Sb substituting for Zn in Zn4P6N12O (space group I-43m) (1 in 8) was studied in LDA, where its net spin moment of the cell equals 0.998 μB and its largest spin moment on one atom equals 0.268 μB. Within TASK, a P_Sn center in antifluorite dicalcium stannide (1-in-8 replacement) (remark: doubtful: the moment doesn't fit the electron count, so bands are partly filled on this k-mesh) is found to have a net spin moment of the cell of 0.778 μB and a largest spin moment on one atom of 0.016 μB. Mg substituting for Nb in LiNbO2 (space group P63/mmc) (1 in 8) was studied in r²SCAN (remark: doubtful: the moment doesn't fit the electron count, so bands are partly filled on this k-mesh), where its net spin moment of the cell equals 1.362 μB and its largest spin moment on one atom equals 0.284 μB. Within Hartree-Fock, a V_Cs[0] center in Cs2Pd2CoS4 (space group Fmmm) (cell size N_atoms = 36) is found to have a net spin moment of the cell of 3 μB and a largest spin moment on one atom of 1.043 μB.